DFT results

| compound | case | functional | remark | result |
|---|---|---|---|---|
| the reaction TiCpCl3* + Al(CH3)2Cl* → TiCpCl2* + Al(CH3)2Cl2* on Al-terminated Al3Ti(110) | - | rev-vdW-DF2 | this method puts whole depositions too far uphill; an adsorbate has partly split | reaction energy with each species adsorbed separately -1.00 eV |
| the reaction RuCl(CO)* → Ru(CO)* + Cl* on Ru(0001) | - | r²SCAN+rVV10//rev-vdW-DF2 | this method puts whole depositions too far uphill | reaction energy with each species adsorbed separately 0.11 eV |
| surface reaction BHN(CH3)2_ads → N(CH3)2_ads + BH_ads over Mo(321) | - | RPBE//rev-vdW-DF2 | not checked against measurements | reaction energy with each species adsorbed separately -0.42 eV |
| surface reaction SiCl2F(a) → SiClF(a) + Cl(a) on the Si termination of hexagonal MoSi2(10-11) | - | r²SCAN+rVV10//rev-vdW-DF2 | not checked against measurements | reaction energy with each species adsorbed separately -0.78 eV |
| reaction HBr* + O* → OH* + Br* on Mo/N-terminated β-Mo2N(001) | - | optB88-vdW//rev-vdW-DF2 | not checked against measurements | reaction energy with each species adsorbed separately -1.83 eV |
| reaction IrCl3* + Si* → IrCl2* + SiCl* on Si-terminated IrSi(011) (axes b < a < c) | - | optB88-vdW//rev-vdW-DF2 | this method puts whole depositions too far uphill; a bond is so stretched that an adsorbate may be little more than its pieces | reaction energy with each species adsorbed separately -0.68 eV |
| the reaction CH2C* → CH2* + C* on Sc/Si-terminated ScSi(010) (axes c < a < b) | - | rev-vdW-DF2 | not checked against measurements; the program warned about an electronic state | reaction energy with each species adsorbed separately 0.93 eV |
| reaction SiH3SiH2* → SiH3* + SiH2* on Si/Ti-terminated C54-TiSi2(131) (axes a < b < c) | - | RPBE//rev-vdW-DF2 | not checked against measurements; an adsorbate has partly split | reaction energy with each species adsorbed separately -0.81 eV |
| conversion of adsorbed WO2Cl2 and adsorbed aluminum into adsorbed WO2Cl and adsorbed AlCl on W(110) | - | RPBE//rev-vdW-DF2 | this method puts whole depositions too far uphill; a pose with a barely broken bond is lower | reaction energy with each species adsorbed separately -1.03 eV |
| OH-terminated amorphous SiO2 (4.1 OH nm⁻²) | reaction O-H* + Ru(C6H6)(chd) → O-Ru(C6H6)(chd·H)* (Ru(C6H6)(chd) = (benzene)(1,3-cyclohexadiene)ruthenium) at a full inhibitor layer of acetic acid (bound by AcOH + OH* → C2H3O2* + H2O; 3.4 per nm²), less one molecule per cell,, surface cell area 1.45 nm² | rev-vdW-DF2//r²SCAN+rVV10 | not checked against measurements; a spectator ligand has slipped on or left its metal; one patch of a glass that a learned potential made; the slab has a lower form | energy of the adsorbed products relative to the separated reactants 0.44 eV |
| CF2O(ads) → CF2(ads) + O(ads) on the Ir(211) surface | - | r²SCAN+rVV10//rev-vdW-DF2 | not checked against measurements | reaction energy with each species adsorbed separately -0.60 eV |
| the reaction CH3C(C)C(CH)CH3* → CH3C(C)C(C)CH3* + H* on Ru/Si-terminated CsCl-type RuSi(110) | - | RPBE//rev-vdW-DF2 | not checked against measurements | reaction energy with each species adsorbed separately 0.04 eV |
| the reaction SiCHCH2* → CH2CH* + Si* on Cu(111) | - | rev-vdW-DF2 | not checked against measurements | reaction energy with each species adsorbed separately 0.89 eV |
| methylated silica glass (SiCOH) with three Si atoms per methyl group (simulation cell Si30C10O55H30) | reaction Si-CH3 + HCl → Si-Cl + CH4 of one molecule with one Si-CH3 bond, attack at the Si of one SiO3C1 unit, 1.84 Å bond picked for low saddle-point energy, leaving C attached to 3 H and 1 Si at 111°, 111° and 111° to this bond | rev-vdW-DF2 on r²SCAN+rVV10 geometries | the same calculation in r2SCAN+rVV10 missed its lab check on reaction energies; the glass is a bond-switching model | energy change on reaction (starting from the free gas and the empty glass, by-product lost to the gas phase, negative if energetically favoured) -0.92 eV |
| the reaction SiCl3N(C(CH3)(NCH3))(CH3)* → SiCl2N(C(CH3)(NCH3))(CH3)* + Cl* on Si-terminated MnP-type RhSi(011) (axes b < a < c) | - | RPBE//rev-vdW-DF2 | not checked against measurements; a lower, chelated state may have been missed | reaction energy with each species adsorbed separately -1.49 eV |
| SiICH3* ⟶ SiCH3* + I* at the Si-terminated (011) facet of PtSi (lattice constants b < a < c) | - | RPBE//rev-vdW-DF2 | not checked against measurements | reaction energy with each species adsorbed separately -0.40 eV |
| hydroxylated monoclinic HfO2(-111), with 2.3 terminal OH and 2.3 bridging OH per nm² | reaction O-H* + SiMe3(NMe2) → O-SiMe3* + HNMe2 (SiMe3(NMe2) = (dimethylamino)trimethylsilane), 1.31 nm² cell | ωB97M-V//r²SCAN+rVV10 | not checked against measurements; the reference surface relaxed to a lower form | energy of the adsorbed products relative to the separated reactants -1.51 eV; net reaction energy with reactants and products at infinite separation -1.12 eV; by-product desorption energy 0.39 eV |
| dissociation of adsorbed CH3 into adsorbed CH2 and an adsorbed H atom on Al-terminated γ-TiAl(110) | - | optB88-vdW//rev-vdW-DF2 | not checked against measurements | reaction energy with each species adsorbed separately -0.56 eV |
| the reaction HCOOH* → HCOO* + H* on Rh(111) precovered with 6.0 CO per nm² | 1.01 nm² cell | r²SCAN+rVV10//rev-vdW-DF2 | not checked against measurements; the slab's lower magnetic state isn't used | reaction energy with each species adsorbed separately -0.52 eV |
| reaction Ni(CH3CH(CH3)NCHCNCH(CH3)CH3)(iPr-dad)* → Ni(iPr-dad)* + CH3CH(CH3)NCHCNCH(CH3)CH3* on Si-terminated NiSi2(111) | iPr-dad: 1,4-diisopropyl-1,4-diazabutadiene | optB88-vdW//rev-vdW-DF2 | this method puts whole depositions too far uphill | reaction energy with each species adsorbed separately -0.45 eV |
| clean rutile TiO2(110) surface | etch step *OH + *OH → *O + H2O(g) (H2O forming from OH and a neighbouring OH; once the site has reacted with 2 HBr), 1.15 nm² supercell | r²SCAN+rVV10 | not checked against measurements; other bonds change too; sensitive to the slab's thickness; the initial surface may have a lower form | reaction energy to the separated products, at the best site found 1.70 eV |
| surface reaction Al(N(CH3)2)3F(ads) → Al(N(CH3)2)2F(ads) + N(CH3)2(ads) on aluminum-terminated RuAl(100) | - | rev-vdW-DF2 | this method puts whole depositions too far uphill | reaction energy with each species adsorbed separately -0.35 eV |
| hydrogenated amorphous silicon, with 10% H (modelled as H12Si108) | reaction Si-Si + H2O → Si-OH + H-Si of one molecule with one Si-Si bond, at one 2.34 Å bond picked as typical, with the attacked Si bonded to 4 Si, and the leaving Si to 4 Si at angles of 106°, 106° and 109° to the bond | r²SCAN+rVV10 | this method missed its lab check on reaction energies; a learned potential made the glass; other bonds change too; some cells of the glass have a lower form | reaction energy relative to the gas-phase molecule and the pristine glass (negative = exothermic) 1.45 eV |
| otherwise clean Si(001)-2×1 in which one Ge atom sits in the nearest like top site that has no bond to the site | reaction SiH2Cl* → SiHCl* + H* (decomposition of an adsorbed fragment; the group's H moves to a surface Si atom that is three or more bonds from its site, and its Si atom bonds to a surface Ge atom that is two bonds from its site) at the two atoms of one dimer (Si-SiH2Cl and Si-Cl), 2.36 nm² supercell | RPBE//r²SCAN+rVV10 | not checked against measurements; a bare dimer is flat rather than buckled in some state | reaction energy, E(products) − E(reactants) 0.03 eV; reaction energy to the product at the most stable site found -0.70 eV |
| reaction AlCpI2* → AlCpI* + I* on Al-terminated θ-CuAl2(001) | - | RPBE//rev-vdW-DF2 | this method puts whole depositions too far uphill; an adsorbate has partly split | reaction energy with each species adsorbed separately 0.09 eV |
| SiClN(CH3)2* → SiN(CH3)2* + Cl* on the Si-terminated Mo3Si(110) surface | - | optB88-vdW//rev-vdW-DF2 | not checked against measurements | reaction energy with each species adsorbed separately 0.39 eV |
| clean TiN(100) | reaction hexyne → C6H9* + H* (by C-H scission, with the H going to the surface's N; hexyne = 3-hexyne), surface cell area 1.16 nm² | optB88-vdW//r²SCAN+rVV10 | not checked against measurements | energy of the adsorbed products relative to the separated reactants -0.24 eV |
| amorphous SiOCN with 11% H (modelled as Si40O40N18C10H14) | reaction Si-N + NH3 → Si-NH2 + H-N of one molecule with one Si-N bond, at one 1.77 Å bond picked as typical, with the attacked Si bonded to 1 O and 3 N, and the leaving N to 3 Si at angles of 119° and 122° to the bond | rev-vdW-DF2 on r²SCAN+rVV10 geometries | the same calculation in r2SCAN+rVV10 missed its lab check on reaction energies; the glass is a bond-switching model | reaction energy relative to the gas-phase molecule and the pristine glass (negative = exothermic) 1.18 eV |
| Si(100)-(2×1), with one H on each dimer atom | etch step (*Si)2(*SiH)SiH + H(g) → (*Si)2SiH2 + *SiH (H• breaking the Si-Si dimer bond; doped with As; As in place of a subsurface Si, two bonds from the site), 1.18 nm² cell | r²SCAN+rVV10 | not checked against measurements | energy change from the separated reactants to the product -1.84 eV; minimum ΔE_rxn over the sites sampled (separated reactants → product) -1.91 eV |
| dissociation of adsorbed BBB into adsorbed B2 and B on the Al/Ir-terminated IrAl(110) surface | - | RPBE//rev-vdW-DF2 | not checked against measurements | reaction energy with each species adsorbed separately 0.35 eV |
| reaction NbCp(CO)* → Nb(CO)* + (Cp)* on Si-terminated NbSi2(10-12) | - | rev-vdW-DF2 | this method puts whole depositions too far uphill; the surface itself rearranges | reaction energy with each species adsorbed separately 1.43 eV |
| NH2/NH-terminated amorphous Si3N4 (4.3 NH2/nm², 4.3 NH/nm²) | reaction [C2F3O2]* + Hf(NMe2)4 → NMe2* + [C2F3O2]Hf(NMe2)3 (Hf(NMe2)4 = tetrakis(dimethylamido)hafnium) at a full inhibitor layer of CF3COOH (bound by CF3COOH + NH2* → C2O2F3* + NH3; 3.4 per nm²), surface cell area 1.16 nm² | ωB97M-V//r²SCAN+rVV10 | not checked against measurements; its edge-sharing tetrahedra may be unusually reactive; one patch of a glass that a learned potential made; the slab has a lower form | energy of the adsorbed products relative to the separated reactants -1.51 eV; net reaction energy with reactants and products at infinite separation -0.96 eV |